Calculated properties

H/Si(100)-(2×1) with H-Si-Si-H dimers, etch step (*O)(*Si)(*SiH)SiH + HCl(g) → (*Si)(*SiH)SiHCl + *OH (HCl breaking the Si-O back bond; O inserted in one of its back bonds), supercell cross-section 1.18 nm² | r²SCAN+rVV10 | zero-point contribution to the activation barrier measured from the adsorbed reactant 0.06 eV | transition-state ZPVE relative to that of the separated reactants 0.11 eV | ΔE_ZPE of adsorption into the pre-reaction state 0.05 eV | ZPE correction to the reaction energy (separated reactants → product) 0.11 eV